compound, symmetry, theory, result, lab value
BiIBrCl, Pnma, "r2SCAN+D3, averaged at 300 K", average effective mass of holes 1.73 m_e, -
double perovskite Ba₂YBiO₆, Fm3̄m, "a calculation of effective masses (r2SCAN on HSE06's structure, without spin-orbit coupling)", average effective mass of holes 2.18 m_e; electron DOS mass 1.10 m_e; electron effective mass in the lightest direction 0.52 m_e; largest principal value of the conduction-band effective mass tensor 0.52 m_e; interband spacing to the next-higher band at the electron band edge 3.80 eV; hole DOS mass 7.19 m_e, -
In₄GeSiS₄, P2₁/m, "a calculation of effective masses (r2SCAN on HSE06's structure, without spin-orbit coupling)", average effective mass of holes 0.37 m_e; electron DOS mass 0.24 m_e; electron effective mass in the lightest direction 0.22 m_e; largest principal value of the conduction-band effective mass tensor 0.33 m_e; interband spacing to the next-higher band at the electron band edge 0.38 eV; hole DOS mass 0.71 m_e, -
SrIn₂P₂, R3̄m, "r2SCAN, averaged at 300 K", average effective mass of holes 0.18 m_e, -
KMn₂SbSe, C2/m, "r2SCAN+rVV10, averaged at 300 K", average effective mass of holes 0.70 m_e, -
Cs₂P₃, Fmmm, "r2SCAN, averaged at 300 K", average effective mass of holes 1.008 m_e, -
GaGeTe, R-3m, "r2SCAN+rVV10, averaged at 300 K", average effective mass of holes 0.23 m_e, -
Ga₂Te₃, Imm2, "r2SCAN+rVV10, averaged at 300 K", average effective mass of holes 0.60 m_e, "Ga2Te3 (α, cubic, F-43m): hole mass 0.23 m_e"
zincblende BP, -, "r2SCAN, averaged at 300 K", average effective mass of holes 0.35 m_e, -
perovskite TlCrO₃, -, "r2SCAN, averaged at 300 K", average effective mass of holes 3.96 m_e, -
AuCrTeSe, R3m, "r2SCAN+rVV10, averaged at 300 K", average effective mass of holes 0.42 m_e, -
Zn₂BeO₃, Cmc2₁, "a calculation of effective masses (r2SCAN on HSE06's structure, without spin-orbit coupling)", average effective mass of holes 1.78 m_e; electron DOS mass 0.33 m_e; electron effective mass in the lightest direction 0.33 m_e; largest principal value of the conduction-band effective mass tensor 0.35 m_e; interband spacing to the next-higher band at the electron band edge 4.13 eV; hole DOS mass 2.27 m_e, -
CsSb₂I₅Cl₂, Fmm2, "r2SCAN+rVV10, averaged at 300 K", average effective mass of holes 0.27 m_e, -
ZrMo₂O₈, C2/m, "r2SCAN+rVV10, averaged at 300 K", average effective mass of holes 3.03 m_e, -
YSbO₄, P2/c, "a calculation of effective masses (r2SCAN on HSE06's structure, without spin-orbit coupling)", average effective mass of holes 3.36 m_e; electron DOS mass 0.49 m_e; electron effective mass in the lightest direction 0.45 m_e; largest principal value of the conduction-band effective mass tensor 0.60 m_e; interband spacing to the next-higher band at the electron band edge 2.10 eV; hole DOS mass 6.53 m_e, -
PN, Pnma, "a calculation of effective masses (r2SCAN on HSE06's structure, without spin-orbit coupling)", average effective mass of holes 0.83 m_e; electron DOS mass 1.98 m_e; electron effective mass in the lightest direction 0.33 m_e; largest principal value of the conduction-band effective mass tensor 2.29 m_e; interband spacing to the next-higher band at the electron band edge 0.26 eV; r2SCAN DOS effective mass of holes 1.87 m_e, -